ZnEt2 adsorbed on amorphous Si3N4 with 4.3 F and 4.3 NH per nm², non-dissociative adsorption, θ = 0.86 nm⁻² | r²SCAN+rVV10 (remark: one small patch, and a learned potential made the glass; the surface is metastable, as it has a lower form) | net Bader charge on the adsorbate 0.02 e | vacuum level shift on adsorption -0.06 eV
extra O atom at an interstitial site near the amorphous HfO2/amorphous Al2O3 interface, depth 0.9 Å in a-Al2O3 from interface 2, 2 O bonds at charge +2, 2 Al + 2 Hf bonds at charge -2, Fermi level at the a-HfO2 valence-band maximum, referenced to O2 molecules | HISS (remark: one site in one model; includes a wider rearrangement of the stack; the defect moves or rebonds away from this site; not converged with the cell's size; not checked against measurements) | formation energy (charge -1) 3.56 eV
α-cristobalite SiO2(101) with 4.9 single silanols per nm², reaction O-Y(MeCp)2* + O3 → O-Y(MeCp)(MeCpO3)* (oxidant's insertion; following O-H* + Y(MeCp)3 → O-Y(MeCp)2* + MeCpH; the grafted Y is bonded to one O and one OH of the surface), 1.63 nm² cell | r²SCAN+rVV10 (remark: not checked against measurements) | reaction energy (from the separated reactants to the product) -1.27 eV
amorphous mixed oxide of indium, gallium and zinc in the atomic proportions 5:1:3, O atom (of a hydroxyl; neighbours Zn at 2.20 Å (which has 5 O), In at 2.25 Å (6 O), In at 2.32 Å (5 O), In at 2.46 Å (6 O); H at 0.975 Å; 0.98 Å from the defect) at interstitial H (charge +1; as a hydroxyl; nearest metals Zn at 2.6 Å, In at 2.6 Å, In at 2.7 Å, In at 2.7 Å and In at 2.8 Å) | LAK on r²SCAN geometries (remark: such values missed their lab check; a learned potential made the glass) | quadrupole coupling C_Q of ¹⁷O -6.03 MHz | field-gradient asymmetry η 0.23
monoclinic HfO2 (space group P21/c), Nb on Hf's site next to a vacancy of O, charge -2, spin 1/2, on the O site with 4 Hf at a mean 2.20 Å, about C1 symmetry, nucleus: O with 3 Hf at 2.03 to 2.15 Å, 3.5 Å from the atom with the most spin | PBEsol on HSE06 geometries | isotropic ¹⁷O hyperfine coupling a -7.43 MHz | axial ¹⁷O hyperfine coupling b (A∥ = a + 2b) -3.35 MHz | quadrupole coupling eQVzz/h of ¹⁷O 0.70 MHz | net spin on the atom (in its Voronoi cell) 0.033 electrons
palladium silicide (Pd2Si) (space group P-62m), He bound to the Si vacancy, energetically preferred site on the Si sublattice | PBEsol on rescaled r²SCAN geometries (remark: not checked against measurements) | log10 of the vacancies per host atom needed to trap half of the He (100 °C) -18.5 | log10 of the vacancies per host atom needed to trap half of the He (400 °C) -10.7 | log10 of the vacancies per host atom needed to trap half of the He (800 °C) -7.1
hydroxyl-terminated α-Al2O3(0001) (15.3 μ-OH/nm²), band of the C-C stretch of CH bonded to two C and Ru (mixed with the bend of CH bonded to two C and Ru; C-C stretch of CH2 bonded to two C; the higher in wavenumber of 2 such; one mode per cell) at the reacting site after the step O-H* + Ru(EtCp)2 → O-Ru(EtCp)* + EtCpH, simulation cell of 1.4 nm² | rev-vdW-DF2 (remark: not checked against measurements; the product may have lower forms) | infrared intensity (per cell, field normal to the surface) 0.0 km/mol
OH- and H-passivated Si(100)-2×1 (one of each per dimer, OH lining one side of the row and H the other), O atom (in a molecule with no bond to the surface; bonded to S; accepting an H bond from O; one of 2 alike) of intact adsorbed MeSO3H, adsorbed at a surface density of 0.85 × 10¹⁴ per cm² | PBEsol ΔSCF on r²SCAN+rVV10 geometries (remark: its lab check passed, but had no case like this; the surface is metastable, as it has a lower form; at best metastable, as a reacted form is lower) | core-level O 1s binding energy (from the vacuum level of the adsorbate-free surface, calibrated to one measured line) 537.21 eV
HfZrO4 (space group Pc), Sb on Hf's site, net spin 1 μB at charge -4 and 0 μB at charge -5 | hybrid DFT (HSE06) (remark: one charge is never the lowest (negative U); the same atoms are lower as another defect; an unsure charge correction) | transition level above valence band (-4/-5) 4.85 eV | transition level below conduction band (-4/-5) 0.77 eV
formation of Al(CH3CH(CH2)CH3)Cl* and CH3CH(CH2)CH3* from Al(CH3CH(CH2)CH3)2Cl* on the Ni2Al3(10-11) slab terminated by Al atoms | harmonic transition-state theory on optB88-vdW//rev-vdW-DF2 (remark: the same calculation in rev-vdW-DF2 missed its lab check on barriers) | log10 of the forward rate constant in s⁻¹ (200 °C) 7.6 | log10 of the forward rate constant in s⁻¹ (300 °C) 8.5 | log10 of the forward rate constant in s⁻¹ (400 °C) 9.1 | log10 of the backward rate constant in s⁻¹ (300 °C, per site at unit coverages) 5.5 | log10 of the reaction probability per collision from the gas (300 °C) 0.0
Si4O5N2 on (001)-oriented Si, Si atom (bonded to 4 Si at 2.34 to 2.37 Å; 2.6 Å from the defect's centre; 7.5 Å into the Si from the other interface) at interstitial H (charge -1; 7.9 Å into the Si from the interface) in a stack | hybrid DFT (HSE06) (remark: one small model of the interface) | intrinsic-atomic-orbital (IAO) charge of Si (ground state) -0.02 e
amorphous mixed oxide of indium, gallium and zinc in the atomic proportions 2:1:2, Zn atom (bonded to 4 O at 1.93 to 2.03 Å) (the higher in coupling of 2 such), pristine, quenched model 6 | r²SCAN with semicore states (remark: such values missed their lab check; a learned potential made the glass) | quadrupole coupling C_Q of ⁶⁷Zn 19.2 MHz
4H-silicon carbide (space group P63mc), carbon-site boron neighboring carbon-site chlorine, energetically preferred configuration in each charge state | DD-r²SCAN (remark: not checked against measurements) | lowest principal value of the elastic dipole (positive if it expands the crystal) (charge +2, Fermi level at the valence band top) 14.7 eV | middle principal value of the elastic dipole (positive if it expands the crystal) (charge +2, Fermi level at the valence band top) 25.5 eV | highest principal value of the elastic dipole (positive if it expands the crystal) (charge +2, Fermi level at the valence band top) 25.8 eV
reaction NiCp(NO)* → Ni(NO)* + (Cp)* on Ni/Si-terminated NiSi(010) (axes b < a < c) | RPBE//rev-vdW-DF2 (remark: this method puts whole depositions too far uphill) | reaction energy (each species adsorbed separately) -0.19 eV
β-Ga2O3 (space group C2/m), Hf on Ga's site next to N on O's site, in its lowest form at each charge | DFT (r2SCAN) (remark: the pair may not be bound; not checked against measurements) | transition level above valence band (+2/+1) 0.28 eV | pressure coefficient of the transition level's height above the valence band (+2/+1) -5 meV/GPa | pressure coefficient of the transition level's depth below the conduction band (+2/+1) 50 meV/GPa
a-InGaO (In:Ga = 1:1), O atom (bonded to 1 In and 2 Ga; 3.67 Å from the defect) at an O vacancy with one H 2.6 Å away (charge -1; as H on metal; the missing O was bonded to 2 In and 1 Ga; the metals nearest to the vacant site are Ga at 1.6 Å, In at 1.9 Å, In at 2.0 Å, Ga at 3.6 Å and In at 3.7 Å) | LAK on r²SCAN geometries (remark: such values missed their lab check; a learned potential made the glass; metals trap two of the electrons, and in HSE06 such forms are almost never as stable as charge +1) | quadrupole coupling C_Q of ¹⁷O 4.92 MHz
Ru(0001) with no preadsorbed species, band of the bend of CH bonded to two C and Ru (the 7th highest in wavenumber of 7 such; 6 modes per cell) at the reacting site after the step RuCp2 → Ru(C5H5)* + C5H5*, simulation cell of 1.0 nm² | rev-vdW-DF2 (remark: such values missed their lab check in r2SCAN+rVV10; the product may have lower forms) | harmonic wavenumber (intensity-weighted mean) 760 cm-1
Si0.5Ge0.5(100), with OH on each dimer's Si and H on its Ge, on alternate sides of the row, recoil ejection of GeH from the surface, kick along the outward normal to the group GeH as a whole, which has 2 Ge-Ge and 1 Ge-Si bonds to the surface and whose Ge lies 2.09 Å below the highest atom, 1.22 nm² cell at 0 K | RPBE on r²SCAN geometries (remark: not checked against measurements) | frozen-atom removal energy (to take neutral GeH far away with every atom frozen) 4.90 eV
hexafluorobutadiene adsorbed on chlorinated rutile TiO2(110), with 2.6 terminal Cl and 2.6 bridging Cl per nm², non-dissociative adsorption, θ = 0.87 nm⁻² | r²SCAN+rVV10 | net Bader charge on the adsorbate -0.01 e | vacuum level shift on adsorption -0.70 eV
aluminum nitride (AlN), nitrogen-site carbon neighboring aluminum-site hafnium, charge -1, spin 1/2, about Cs symmetry, nucleus: Al with 4 N at 1.90 to 1.94 Å, 2.95 Å from the atom with the most spin, mean of 2 alike | DD-PBE0 on HSE06 geometries (remark: the isotropic part lacks core polarization) | isotropic ²⁷Al hyperfine coupling a 18.7 MHz | axial ²⁷Al hyperfine coupling b (A∥ = a + 2b) 10.3 MHz
gas-phase reaction TiI(OMe)3 → Ti(OMe)3 + I | a collision-limit estimate on r²SCAN-D4//PBE0-D3(BJ) (remark: not checked against measurements) | log10 of an upper bound on the high-pressure rate constant in s⁻¹ (200 °C) -15.4 | log10 of an upper bound on the high-pressure rate constant in s⁻¹ (300 °C) -9.6 | log10 of an upper bound on the high-pressure rate constant in s⁻¹ (400 °C) -5.6
polar orthorhombic HfO2 (space group Pca2_1) with 12.5% of the cations replaced by Y and 6.25% by Mo, unstressed, disorder represented by a single Hf26Y4Mo2O64 quasirandom cell | r²SCAN+rVV10 | volume per cation site 33.83 Å³ | mean polar displacement of the anions from their fluorite sites 0.266 Å
gaseous GaMe3(SMe2), name: (dimethyl sulfide)trimethylgallium | CCSD(T)//ωB97X-D3(BJ) (remark: not checked against measurements) | vertical ionization energy 8.92 eV | adiabatic ionization energy 7.84 eV | adiabatic electron affinity (the anion is in loosely held pieces) 0.18 eV | anion vertical detachment energy (the anion is in loosely held pieces) 3.47 eV
fluorinated rutile SnO2(110) surface with F coverage of 9.3 nm⁻², reaction Sn* + F* + CH3SH(g) → Sn(SCH3)* + HF(g) at a top Sn atom (originally bonded to 5 O and 1 F), cell area 1.29 nm² | rev-vdW-DF2//r²SCAN+rVV10 (remark: not checked against measurements; a structure isn't fully relaxed; its electronic state is in doubt; sensitive to the slab's thickness) | reaction energy of the ligand's uptake -0.32 eV
calcium fluoride (CaF2) (space group Fm-3m), fluorine-site oxygen neighboring interstitial fluorine, charge 0, C3v symmetry, local vibrational mode: the only one found about its light atoms, mainly a stretch of F-O | DFT (r2SCAN) (remark: the ground state's spin is unsure; the defect has a further local mode, which wasn't calculated) | isotope shift of the harmonic wavenumber (¹⁸O in place of ¹⁶O at the defect's O) -27.7 cm-1
Ti2AlN (space group P63/mmc), migration of the boron interstitial, highest-D direction, (001) in-plane, exposed to B2H6 and H2 each at 1 bar, Henrian behavior and no compound precipitation assumed | r²SCAN + harmonic transition-state theory (remark: not checked against measurements; beyond the dilute limit, so only a formal value) | log10 of the permeability in atoms/(m s) (400 °C) 13.3 | log10 of the permeability in atoms/(m s) (800 °C) 18.6
HfSiO4 (space group I41/amd), Sn on Hf's site, charge -1, spin 1/2, about D2d symmetry, nucleus: Si with 4 O at 1.61 to 1.63 Å, 3.65 Å from the atom with the most spin, mean of 4 alike | DD-PBE0 on HSE06 geometries (remark: this charge is never the stable one) | net spin on the atom (in its Voronoi cell) 0.005 electrons
single Zn atom adsorbed at the B step edge (triangular microfacet) of Au(111) | RPBE | energy at the step's foot relative to the terrace -0.319 eV
second intermediate in the aqueous cleavage of the Si-O bond of Si(OH)F2-OH by water (helped by H3PO4), 3 further explicit waters, etchant at 1 mol/L, associative path; at this point: adduct | B3LYP-D4/C-PCM (remark: a structure keeps a stray imaginary mode) | Si-O distance (bond to the leaving group) 1.662 Å
Zr segregated at the Σ5 (310)[001] symmetric tilt grain boundary in fcc Rh, solute swapped for a Rh atom 0.6 Å from the plane of the boundary, one per 0.91 nm² of boundary area | DFT (r2SCAN) (remark: this method missed its lab check) | segregation energy from a substitutional site in bulk Rh (negative if bound) 0.10 eV
the gas-phase dissociation RuH(iPr-amd)(CO)2⁻ → Ru(iPr-amd)(CO)2 + H⁻, iPr-amd: N,N'-diisopropylacetamidinato | ωB97M-V//ωB97X-D3(BJ) (remark: not checked against measurements) | dissociation energy at 0 K 2.82 eV
free monolayer of h-BN, one impact of a neutral 50 eV Ar atom, incident at 75° from the normal, on a line that passes 1.94 Å from N at the top and 1.56 Å from B at the top, slab at 0 K, depths below the host's highest atom, negative above it | r²SCAN molecular dynamics (remark: one trajectory, not a mean) | kinetic energy of the slab (at 25.9 fs) 0.02 eV | kinetic energy of the slab (at 30.1 fs) 0.04 eV | kinetic energy of the slab (at 51.5 fs) 1.41 eV | kinetic energy of the slab (at 69.1 fs) 2.74 eV | kinetic energy of the slab (at 95.5 fs) 2.47 eV | kinetic energy of the slab (at 117.4 fs) 2.17 eV